crystal  symmetry  case  method  remark  result
CaPdBN  P4/nmm, No. 129  (100) facet, 9.3 Å film  SCAN+rVV10  -  E_vac − E_VBM 3.19 eV
intermetallic Ca₂ScAg₃  P4/mmm, No. 123  In substituting for Ag (14-fold site), 1 in 12  MS-PBEl  -  density of states N(E) averaged over approximately EF ± 0.4 eV 0.688 states/eV per atom
intermetallic Zr₂VCo₃  P6₃/mmc, No. 194  -  r²SCAN  -  ΔHf -0.22 eV per atom
cadmium mercury zinc telluride (CdHgZn₃Te₅)  Cm, No. 8  (010) facet, 4.4 Å film  PBEsol  -  γ_surf 0.24 J/m2
intermetallic Zr₄RuRh  P4/mmm, No. 123  (110) facet, 9.3 Å film  r²SCAN  -  density of states N(E) averaged over approximately EF ± 0.2 eV 0.884 states/eV per atom
TlGeSbBr₆  P312, No. 149  (112̄0) facet, 7.1 Å film  r²SCAN  doubtful: the cells may differ in a second way, such as a distortion that only some of them made, so their differences needn't come from the stated change  calculated min. direct gap 2.774 eV
calcium copper sulfide (CaCu₃S₃)  R3̄, No. 148  Sr substituting for Ca, 1 in 8  LDA  -  density of states N(E) averaged over approximately EF ± 0.4 eV 0.617 states/eV per atom
WTiC2  Pmm2  neutral W vacancy, 32-atom cell, from the pure elements  PET-MAD-S 1.6 (machine-learned potential)  -  defect formation energy 5.98 eV
Ba₄N₂HBr  R3̄m, No. 166  (112̄0) facet, 10.0 Å film  PBEsol  -  γ_surf 0.51 J/m2
ilmenite-type ZnSnO₃  -  (112̄0) facet, 10.6 Å film  r²SCAN  doubtful: the cell isn't fully relaxed  E_vac − E_VBM 7.25 eV
CoNi7  P-6m2  neutral Ni vacancy (site 3 of 3), 24-atom cell, Ni-rich  MACE-MPA-0 (machine-learned potential)  -  defect formation energy 1.56 eV
CaCu3O4  Pm-3n  -  r²SCAN  -  a-axis lattice constant 5.538 angstrom
yttrium zirconium oxide (Y₂Zr₂O₇)  C2/m, No. 12  (010) facet, 14.1 Å film  HSE06  -  calculated min. direct gap 5.253 eV
Ce₂N₂Se  P3̄m1, No. 164  (112̄0) facet, 3.9 Å film  TASK  -  E_vac − E_VBM 4.38 eV
Zn₃SSe₂  I4̄m2, No. 119  As substituting for Se, 1 in 10  r2SCAN50  doubtful  calculated largest eigenvalue gap in the neighborhood of the Fermi level 3.012 eV
intermetallic Ni₂CuIn₂  P3̄m1, No. 164  (101̄0) facet, 7.1 Å film  HSE06  -  calculated Eg 0.00 eV